Simulation summary

trigonal Pt3S2Se2Te2 (P3m1, No. 156), phosphorus atom occupying a sulfur lattice site (site 2 of 2), substituted fraction x = 1/8 / r2SCAN+D3(BJ) / substitution energy: 0.1 eV
Ta2PtS2Se4, phosphorus atom occupying a selenium lattice site (3-fold site) in a sheet, P doping level: 12.5% / PBEsol / density of states within about 0.4 eV of the Fermi level: 0.254 states/eV per atom
Zr2TaS5Te (Cm) / rev-vdW-DF2 / density of states within about 0.4 eV of the Fermi level: 0.408 states/eV per atom
fluorite-type In2Au, tungsten atom occupying a gold lattice site, substituted fraction x = 1/8 / rev-vdW-DF2 / density of states within about 0.4 eV of the Fermi level: 0.400 states/eV per atom
Ru9Ir7 (P3m1), Ag substituting for Ru (site 1 of 9), 11.1% Ag / r²SCAN / density of states within about 0.4 eV of the Fermi level: 0.909 states/eV per atom
tetragonal In3S4 (I41/amd, No. 141), zinc atom occupying an indium lattice site (6-fold site), substituted fraction x = 1/12 / HISS / density of states within about 0.4 eV of the Fermi level: 0.248 states/eV per atom
MgV4O8 (Pm), neutral O vacancy (site 5 of 8), 26-atom cell, from the pure elements / r2SCAN+D3(BJ)-ATM (remark: doubtful: it includes the strain energy of another functional's geometry) / formation energy: 5.6 eV
monoclinic Sn2Si6C5Ge3 (Pm, No. 6), neutral germanium-on-tin antisite defect (next to 2 C), 32-atom supercell / HSE06 / density of states within about 0.4 eV of the Fermi level: 0.122 states/eV per atom
monoclinic NiCo2FeB4 (Pm, No. 6), carbon atom occupying a boron lattice site (site 3 of 4), substituted fraction x = 1/16 / r²SCAN / density of states within about 0.4 eV of the Fermi level: 0.360 states/eV per atom
triclinic SnCdO2 (P1, No. 1), neutral vacancy on the oxygen sublattice (next to 3 Cd and 1 Sn), vs. pure elements, 24 atoms/cell / GAM (remark: doubtful: it includes the strain energy of another functional's geometry) / formation energy: 2.9 eV
orthorhombic Al2Ta (Pnma, No. 62), neutral oxygen in an interstitial position, 24-atom supercell / HSE06 / density of states within about 0.4 eV of the Fermi level: 0.304 states/eV per atom
rhombohedral tungsten diboride (WB2) (R-3m, No. 166), (11-20) facet, film thickness 7.5 Å / r2SCAN+SOC / density of states within about 0.2 eV of the Fermi level: 0.420 states/eV per atom
monoclinic Ni5PtPdCo2 (Cm, No. 8) / r²SCAN / magnetic moment: 0.9 μB/atom
tetragonal red lead (Pb3O4) (P42/mbc, No. 135), iridium atom occupying a lead lattice site (6-fold site), substituted fraction x = 1/12 / r²SCAN / lattice constant a: 8.830 Å / lattice constant c: 6.566 Å / mean distance from the doped site to its 6 nearest neighbours: 2.005 Å / change in volume per atom: -2.583 %
hexagonal ZnTi4N3 (P63/mmc, No. 194), aluminum atom occupying a zinc lattice site, Al doping level: 12.5% / r2SCAN+D3(BJ)-ATM / density of states within about 0.4 eV of the Fermi level: 0.427 states/eV per atom
orthorhombic Pd2Sr3As3(110) (Cmcm, No. 63), film thickness 8.1 Å / r²SCAN / ionization potential: 3.2 eV
α-Ga4GeO8 (C2/m, No. 12), mercury atom occupying a gallium lattice site (6-fold site), substituted fraction x = 1/8 / PBEsol (remark: doubtful) / net spin moment of the cell: 0.500 μB / largest spin moment on one atom: 0.127 μB
trigonal SnPdAuAg(11-20) (P3m1, No. 156), film thickness 9.2 Å / TM / work function: 4.4 eV
tetragonal Al4ScY3(110) (P4/mmm, No. 123), film thickness 4.9 Å / AM05 / density of states within about 0.2 eV of the Fermi level: 0.751 states/eV per atom
rhombohedral LaCsTe2 (R3m, No. 160), sulfur atom occupying a tellurium lattice site (site 1 of 2), substituted fraction x = 1/14 / r2SCAN+D4 / substitution energy: -0.8 eV
rhombohedral MoTi2V2C5 (R3m, No. 160), neutral titanium-on-vanadium antisite defect (site 2 of 2), vs. pure elements, 40 atoms/cell / HSE06 (remark: doubtful: it includes the strain energy of another functional's geometry) / formation energy: -1.3 eV
trigonal Nb2Li2Se3S(11-20) (P3m1, No. 156), film thickness 8.6 Å / r²SCAN / mean distance to the nearest neighbour: 2.497 Å / distance between the film's outermost nuclei: 7.664 Å / shortest distance between two atoms: 2.362 Å
ZnW2Ti3, film with its surfaces parallel to the (110) planes, thickness ≈ 9 Å, Zr substituted for the outermost Ti / PBEsol+DMFT / largest lasting moment of a d shell in the paramagnet: 0.128 μB / largest instantaneous moment of a d shell: 1.629 μB / mass enhancement of the quasiparticles: 1.039
Y3Ru2Al9 (Immm) / BLYP / density of states within about 0.4 eV of the Fermi level: 0.415 states/eV per atom
Cu3Au-type InPt3, iron atom occupying an indium lattice site, substituted fraction x = 1/8 / r²SCAN / substitution energy: 0.7 eV
orthorhombic Mo2W3Ta3(010) (Immm, No. 71), film thickness 11.3 Å / HSE06 / theoretical band gap: 0.0 eV
tetragonal AgCoY2(110) (P4/mmm, No. 123), film thickness 9.5 Å / HSE06 / spin polarisation near the Fermi level: 13.91 % / largest spin moment on one atom: 1.722 μB
cubic Ba4As2Se (Fd-3m, No. 227) / PET-OMat-S+D3(BJ) (machine-learned potential) / formation energy: -1.2 eV/atom
monoclinic Cu8AgPt3(001) (C2/m, No. 12), film thickness 12.8 Å / EAM (force field) (remark: doubtful: the cells may differ in a second way, such as a distortion that only some of them made, so their differences needn't come from the stated change) / surface energy: 1.9 J/m2
rhombohedral Al2Co4FeCr (R-3m, No. 166) / r²SCAN / density of states within about 0.4 eV of the Fermi level: 0.608 states/eV per atom / spin polarisation near the Fermi level: 43.53 % / largest spin moment on one atom: 2.862 μB
Rh6In3B2Sn2 (P-62m) / HISS / density of states within about 0.4 eV of the Fermi level: 0.262 states/eV per atom
monoclinic LaSbP2(010) (Cm, No. 8), film thickness 15.9 Å / r²SCAN (remark: doubtful: the cells may differ in a second way, such as a distortion that only some of them made, so their differences needn't come from the stated change) / surface energy: 0.8 J/m2